Sr2YSbO6 (P21/c) was studied in HSE06 hybrid DFT, where its lattice parameter along the a axis equals 5.799 Å, its unit-cell edge length b equals 5.857 Å and its length of lattice vector c equals 10.05 Å. Within r2SCAN+rVV10, Ru substituting for Rh (site 2 of 2) in SrRh2P2 (P3221) (1 in 12) is found to have an energy of substitution of 0.49 eV. The point defect Be_Bi in tetragonal Bi2O2Se (bismuth oxyselenide) (I4/mmm) (1/10 substitution) was studied in DFT-LDA, where its computed largest gap near E_F equals 0.771 eV and its computed energy gap between occupied and unoccupied states equals 0.000 eV. Within r2SCAN meta-GGA, a rhombohedral Pd2CuIn4(10-11) slab (R-3m) (3.6-Å-thick slab) is found to have an E_vac − E_F of 4.02 eV. The (001) surface of AuBiTe (P213) (10.3 Å film) was studied in DFT (PBEsol), where its density of electronic states g(E) within roughly 0.2 eV on either side of the Fermi level equals 0.375 states/eV per atom. Within HSE06 hybrid DFT, trigonal Ba2In6Sn (P-3m1) (remark: doubtful: it includes the strain energy of another functional's geometry) is found to have an E_f of -0.41 eV atom⁻¹. a tetragonal Ba4CaAg(110) slab (P4/mmm) (5.8-Å-thick slab) was studied in r2SCAN meta-GGA, where its E_vac − E_F equals 2.28 eV. hexagonal CaPd4Ga6 (P-6m2) was studied in DFT (PBEsol), where its E_f equals -0.62 eV atom⁻¹. a cubic Cs2RbGaF6(110) slab (Fm-3m) (9.7-Å-thick slab) was studied in r2SCAN+rVV10+SOC (remark: doubtful: it includes the strain energy of another functional's geometry), where its specific surface energy equals 0.46 J m⁻². Within HSE06 hybrid DFT, an orthorhombic ScGa(100) slab (Cmcm) (4.0-Å-thick slab) is found to have an E_vac − E_F of 3.26 eV. Within HSE06 hybrid DFT, the point defect Ga_Mo in hexagonal Mg2Mo3O8 (P6_3mc) (1/6 substitution) (remark: doubtful: a label or description may not fit the structure that was computed) is found to have a computed largest gap near E_F of 0.509 eV and a computed energy gap between occupied and unoccupied states of 0.000 eV. The point defect Au_Pd in monoclinic PdNb2S4Se2 (C2/m) (1/5 substitution) was studied in optB86b-vdW, where its density of electronic states g(E) within roughly 0.4 eV on either side of the Fermi level equals 0.197 states/eV per atom.